| crystal | symmetry | system | functional | remark | substitution energy [eV] |
|---|---|---|---|---|---|
| MoCSi | I4mm, tetragonal | arsenic-on-carbon substitution (As_C), 1 in 9 | r2SCAN+SOC | doubtful: it includes the strain energy of another functional's geometry | -1.93 |
| PdTiMoS6 | Cm, monoclinic | selenium-on-sulfur substitution (Se_S) (site 4 of 6), 1 in 18 | PET-OMat-S (machine-learned potential) | doubtful: it includes the strain energy of another functional's geometry | 0.15 |
| Ti2Si3C5 | P3m1, trigonal | vanadium-on-titanium substitution (site 1 of 2), 1 in 6 | r2SCAN meta-GGA | - | 0.93 |
| Sc4GaN5 | R-3m | In substituting for Ga, 1 in 4 | DFT-LDA | doubtful: it includes the strain energy of another functional's geometry | 0.99 |
| half-Heusler ScPtSb | - | hafnium-on-scandium substitution (Hf_Sc), 1 in 16 | PET-OMAD-S (machine-learned potential) | - | 0.76 |
| In5GaPAs5 | P3m1 | S substituting for As (site 2 of 5), 1 in 15 | DFT-LDA | - | -0.48 |
| BaFe2PAs | I4mm, tetragonal | strontium-on-barium substitution (Sr_Ba), 1 in 5 | BLYP | doubtful: it includes the strain energy of another functional's geometry | 0.13 |
| ordered PbS0.75Se0.25 | Pmmm, orthorhombic | phosphorus-on-selenium substitution (P_Se), 1 in 4 | DFT (PBEsol) | doubtful | 1.60 |
| Li2TaNbO6 | R3, rhombohedral | zinc-on-lithium substitution (Zn_Li) (site 1 of 2), 1 in 8 | SCAN | doubtful: it includes the strain energy of another functional's geometry | 3.15 |
| CoPtSi2 | Pmn21, orthorhombic | palladium-on-platinum substitution (Pd_Pt), 1 in 8 | DFT (PBEsol) | - | 0.42 |
| tetratantalum hafnium pentacarbide (HfTa4C5) | C2/m, monoclinic | boron-on-carbon substitution (B_C) (next to 6 Ta), 1 in 15 | DFT (PBEsol) | - | 0.01 |
| In2AlAs2Sb | P3m1 | Si substituting for Sb, under -1.6% of biaxial strain in the (0001) plane (on the ordered crystal's own axes), 1 in 4 | r2SCAN meta-GGA | doubtful: it includes the strain energy of another functional's geometry | 0.60 |